First-principles data

Al$_4$NiSc (P2$_1$/m), (110)-oriented surface, 11.4 Å film | r2SCAN+rVV10 | WF 4.2 eV
Ag$_2$SrBaTe$_2$F$_2$ (P4mm), H$_{\mathrm{F}}$, 1 in 8 | DFT-HSE06 | calculated largest spacing between adjacent energy levels near the Fermi level 2.414 eV | calculated energy gap between occupied and unoccupied states 2.414 eV
In2Te (P-3m1), (0001) surface, 5.5 Å film | WC | calculated VBM–CBM gap 0.7 eV
SnSi$_5$C$_2$Ge$_4$ (P1), neutral Sn$_{\mathrm{Si}}$ (site 5 of 5), 24-atom cell | DFT-PBEsol (remark: doubtful: the cells may differ in a second way, such as a distortion that only some of them made, so their differences needn't come from the stated change) | near-Fermi-level density of states (DOS, window half-width ≈ 0.4 eV) 0.234 states/eV per atom
Mn4NiAuN2 (P-6m2), (11-20) surface, 5.6 Å film | DFT-HSE06 (remark: doubtful) | WF 4.0 eV
AuV$_5$ (Cmmm), Ag$_{\mathrm{Au}}$, 1 in 4 | DFT-r2SCAN | substitution energy 1.2 eV
Cd$_4$SSe$_2$Te (Pma2), neutral Te$_{\mathrm{Se}}$ (site 2 of 2), 32-atom cell | LMBJ | calculated largest spacing between adjacent energy levels near the Fermi level 1.677 eV | calculated energy gap between occupied and unoccupied states 1.677 eV
Cu$_2$Au$_5$ (C2/c), (001)-oriented surface, 10.9 Å film | r2SCAN+SOC (remark: doubtful: the cells may differ in a second way, such as a distortion that only some of them made, so their differences needn't come from the stated change) | near-Fermi-level density of states (DOS, window half-width ≈ 0.2 eV) 0.277 states/eV per atom
GaIn$_3$Hf$_8$C$_4$ (Imm2) | DFT-r2SCAN | formation energy from the elements -0.9 eV per atom
Ru$_{12}$NbTa$_3$ (Im$\bar{3}$m) | GAM | V/N 15 Å³ per atom
TiZrHf$_2$Si$_8$ (C222), neutral V$_{\mathrm{Si}}$ (next to 2 Hf, 9 Si, 1 Ti and 2 Zr), 24-atom cell | DFT-r2SCAN | average outward displacement of the defect's nearest neighbors -0.014 angstrom | maximum host-atom displacement 0.138 angstrom
SnCuPd$_4$ (C2/m), neutral V$_{\mathrm{Pd}}$ (next to 2 Cu, 7 Pd and 3 Sn), 36-atom cell, from the pure elements | DFT-r2SCAN | ΔE$_f$ 1.0 eV
Zn$_2$Au$_2$Ni (C2/m), (001)-oriented surface, 15.9 Å film | DFT-r2SCAN | WF 4.4 eV
Cu$_2$BeCl$_4$ (I$\bar{4}$2m), neutral V$_{\mathrm{Cl}}$, 35-atom cell | CAM-B3LYP (remark: doubtful) | calculated largest spacing between adjacent energy levels near the Fermi level 4.022 eV
In$_2$SeS (Pmn2$_1$) | DFT (LDA) (remark: doubtful: it includes the strain energy of another functional's geometry) | formation energy from the elements -0.5 eV per atom
Al$_{10}$CuCoW$_4$ (P4/mmm), Re$_{\mathrm{W}}$ (next to 8 Al and 4 Cu), 25% Re | DFT-PBEsol | cell parameter a 3.747 angstrom | unit-cell parameter c 16.21 angstrom | mean distance between the dopant and its 12 nearest neighbours 2.664 angstrom | volumetric strain based on volume per atom -0.770 %